[rev-vdW-DF2] rhombohedral Ba-Pt-Al compound BaPtAl2 [R3m]: density of states within about 0.4 eV of the Fermi level = 0.657 states/eV per atom
[r2SCAN] trigonal Sn3NbS7Se [P3m1], antimony at the selenium position, 1 in 4: density of states within about 0.4 eV of the Fermi level = 0.180 states/eV per atom
[HSE06] β-Nb2C, lanthanum at the niobium position, 16.7% La: density of states within about 0.4 eV of the Fermi level = 0.434 states/eV per atom
[PBEsol] Ca6O5F [C2/m]: density of states within about 0.4 eV of the Fermi level = 0.191 states/eV per atom
[MS1] AgGa4Al3 [P-1], neutral Al vacancy (10-fold site), 32-atom cell: density of states within about 0.4 eV of the Fermi level = 0.371 states/eV per atom
[HSE06] trigonal zirconium tantalum carbide ZrTaC2 [P3m1], neutral zirconium-site vacancy (site 3 of 3), 36-atom cell: density of states within about 0.4 eV of the Fermi level = 0.196 states/eV per atom
[r2SCAN+D3(BJ)] tetragonal niobium sulfide Nb3S2 [I4/mmm]: density of states within about 0.4 eV of the Fermi level = 0.521 states/eV per atom
[r2SCAN] rhombohedral V-Co compound V7Co6 [R-3m]: density of states within about 0.4 eV of the Fermi level = 1.121 states/eV per atom
[r2SCAN] rhombohedral Hf2AsP [R3m], scandium at the hafnium position (site 2 of 2), 1 in 26: density of states within about 0.4 eV of the Fermi level = 0.201 states/eV per atom
[r2SCAN] rhombohedral palladium selenide Pd3Se4 [R-3m], neutral selenium-site vacancy (site 2 of 2), 28-atom cell: density of states within about 0.4 eV of the Fermi level = 0.360 states/eV per atom
[HSE06] orthorhombic In3AsSb2 [Cmc2_1]: density of states within about 0.4 eV of the Fermi level = 0.278 states/eV per atom
[HSE06] NiAs-type AlP, sulfur at the phosphorus position, 1 in 24: density of states within about 0.4 eV of the Fermi level = 0.065 states/eV per atom
[PBEsol] tetragonal Ta-Fe-Co compound Ta4FeCo [I422], neutral cobalt-site vacancy, 24-atom cell: density of states within about 0.4 eV of the Fermi level = 1.098 states/eV per atom
[r2SCAN+D3(BJ)-ATM] orthorhombic Ge8SiC [Imm2], neutral germanium-site vacancy (site 7 of 8), 50-atom cell: density of states within about 0.4 eV of the Fermi level = 0.095 states/eV per atom
[r2SCAN] tetragonal Fe-Co-Ni compound Fe5Co2Ni [I4/mmm]: density of states within about 0.4 eV of the Fermi level = 0.582 states/eV per atom, spin polarisation near the Fermi level = -51.71 %, largest spin moment on one atom = 3.040 μB
[r2SCAN] tetragonal lanthanum iridium copper silicide La2Ir4CuSi3 [P-4m2], neutral iridium-site vacancy (site 2 of 3), 30-atom cell: density of states within about 0.4 eV of the Fermi level = 0.492 states/eV per atom
[r2SCAN] Mn6Ga5Al [Cmmm]: density of states within about 0.4 eV of the Fermi level = 0.473 states/eV per atom, spin polarisation near the Fermi level = -23.74 %, largest spin moment on one atom = 3.035 μB
[HSE06+D3(BJ)] trigonal SnVS3Te [P3m1]: density of states within about 0.4 eV of the Fermi level = 0.164 states/eV per atom, spin polarisation near the Fermi level = 49.53 %, largest spin moment on one atom = 1.701 μB
[OFR2] rhombohedral strontium titanium oxide SrTi4O8 [R-3m]: density of states within about 0.4 eV of the Fermi level = 0.594 states/eV per atom
[vdW-DF] tetragonal Ca-Ir compound Ca4Ir (001) surface [I4_1/amd], 6.1 Å film: density of states within about 0.4 eV of the Fermi level = 0.616 states/eV per atom
[LDA] Zr4GaCo [I422]: density of states within about 0.4 eV of the Fermi level = 1.250 states/eV per atom
[PBEsol] tetragonal Nb-W-Mo compound NbWMo2 [P4/mmm], neutral antisite molybdenum on the tungsten sublattice, 32-atom cell: density of states within about 0.4 eV of the Fermi level = 0.506 states/eV per atom
[r2SCAN] Sc4Ag2ZnGa [R-3m]: density of states within about 0.4 eV of the Fermi level = 0.780 states/eV per atom
[LDA] trigonal La-Pd-Ni-Sn compound La3Pd2NiSn3 [P31m]: density of states within about 0.4 eV of the Fermi level = 0.429 states/eV per atom